Formula; Symmetry; System; Functional; Remark; Result
Sc4RuNi2Zn; R-3m, #166; -; r²SCAN; -; electronic density of states near the Fermi level (within about 0.2 eV) 0.562 states/eV per atom
SnSi8C; R3m, #160; ε = -2.4% along [11-20], all other strain components zero; PBEsol; -; "electronic density of states near the Fermi level (within about 0.2 eV) 0.130 states/eV per atom; energy relative to the unstrained structure 5.263 meV/atom; uniaxial stress σ (positive in tension) -3.631 GPa"
Cs2AgGeBr5Cl; I4mm; on the lattice of Cs2AgPbBr5Cl; r²SCAN; -; "electronic density of states near the Fermi level (within about 0.2 eV) 0.167 states/eV per atom; elastic stiffness constant C11 26.07 GPa; elastic stiffness constant C12 7.47 GPa; elastic stiffness constant C13 9.30 GPa; elastic stiffness constant C33 -4.35 GPa; elastic stiffness constant C44 9.81 GPa"
LaRu2FeO6; R3, #146; -; PBEsol; -; "electronic density of states near the Fermi level (within about 0.2 eV) 0.539 states/eV per atom; spin polarization ratio near the Fermi energy 68.65 %; largest single-site spin moment (m_max) 3.602 μB"
6R-tantalum disulfide; R3m, #160; -2.4% uniaxial deformation along [1-100]; OFR2; -; electronic density of states near the Fermi level (within about 0.2 eV) 0.572 states/eV per atom
Rh3Ir; P63/mmc, #194; with the lattice vectors of Rh3Co; r²SCAN; -; electronic density of states near the Fermi level (within about 0.2 eV) 1.302 states/eV per atom
Cu8SnGe; P422, #89; -0.5% uniaxial deformation along [110]; r2SCAN+SOC; -; "electronic density of states near the Fermi level (within about 0.2 eV) 0.239 states/eV per atom; energy relative to the unstrained structure 0.128 meV/atom; uniaxial stress σ (positive in tension) -0.560 GPa"
Ti5WFe4; P4/mmm, #123; under 4 GPa pressure; r²SCAN; -; "electronic density of states near the Fermi level (within about 0.2 eV) 0.391 states/eV per atom; polycrystalline shear modulus in the Voigt-Reuss-Hill approximation 96.46 GPa; polycrystalline Young's modulus (Hill) 252.4 GPa; elastic stiffness constant C11 377.1 GPa; elastic stiffness constant C12 147.0 GPa; elastic stiffness constant C13 144.4 GPa"
CoGaAl; P42/mmc, #131; -; r²SCAN; -; "electronic density of states near the Fermi level (within about 0.2 eV) 0.463 states/eV per atom; polycrystalline shear modulus in the Voigt-Reuss-Hill approximation 79.71 GPa; polycrystalline Young's modulus (Hill) 200.2 GPa; elastic stiffness constant C11 280.1 GPa; elastic stiffness constant C12 26.78 GPa; elastic stiffness constant C13 72.56 GPa"
Ni2CrSe4; P-42m; -; SG4; -; electronic density of states near the Fermi level (within about 0.2 eV) 1.083 states/eV per atom
HfFeNi6; P4/mmm, #123; -1% uniaxial deformation along [001]; PBEsol+SOC; -; "electronic density of states near the Fermi level (within about 0.2 eV) 0.544 states/eV per atom; largest single-site spin moment (m_max) 2.973 μB; maximum on-site orbital magnetic moment (absolute value) 0.060 μB"
Nb3CrAl2Si2; P3m1, #156; -; HSE06; -; electronic density of states near the Fermi level (within about 0.2 eV) 0.466 states/eV per atom
CdI2-type titanium ditelluride; -; -0.5% uniaxial deformation along [11-20]; vdW-DF2; -; "electronic density of states near the Fermi level (within about 0.2 eV) 0.552 states/eV per atom; average v_F 2.505 10⁵ m/s; energy relative to the unstrained structure 0.143 meV/atom; uniaxial stress σ (positive in tension) -0.304 GPa"
Pb2CSn; Ama2, #40; -; MS2; -; electronic density of states near the Fermi level (within about 0.2 eV) 0.323 states/eV per atom
Cr2NbWN4; P3m1, #156; -; r²SCAN; -; electronic density of states near the Fermi level (within about 0.2 eV) 0.372 states/eV per atom
HfRh5Ni2; I4/mmm, #139; -; PBEsol; -; electronic density of states near the Fermi level (within about 0.2 eV) 1.343 states/eV per atom
Nb2S2SeTe; -; atomically thin sheet; WC; -; electronic density of states near the Fermi level (within about 0.2 eV) 0.817 states/eV per atom
W3Mo3Ni2; P4mm, #99; -; r²SCAN; -; "electronic density of states near the Fermi level (within about 0.2 eV) 0.765 states/eV per atom; polycrystalline shear modulus in the Voigt-Reuss-Hill approximation 78.83 GPa; polycrystalline Young's modulus (Hill) 215.7 GPa; elastic stiffness constant C11 311.0 GPa; elastic stiffness constant C12 258.2 GPa; elastic stiffness constant C13 249.7 GPa"
Ru3Co2Al5; R-3m, #166; -; LAK; -; electronic density of states near the Fermi level (within about 0.2 eV) 0.450 states/eV per atom
LiY2Cu2; P4/mbm, #127; -; r²SCAN; doubtful; electronic density of states near the Fermi level (within about 0.2 eV) 0.817 states/eV per atom
Hf4Cu3; I4/mmm; -; SOGGA; -; electronic density of states near the Fermi level (within about 0.2 eV) 0.577 states/eV per atom
Lu4FeMg3; P4/mmm; -; GAM; doubtful: it relaxed to a cell whose proportions differ from the given one's by over 8%; electronic density of states near the Fermi level (within about 0.2 eV) 0.806 states/eV per atom
Y4Ga3Sn; Pmm2, #25; -; vdW-DF-C09; -; electronic density of states near the Fermi level (within about 0.2 eV) 0.773 states/eV per atom
Ta2Ir3Co3; Pm, #6; -; r²SCAN; doubtful: the cells may be in different spin or electronic states, so their differences needn't come from the stated change; electronic density of states near the Fermi level (within about 0.2 eV) 0.611 states/eV per atom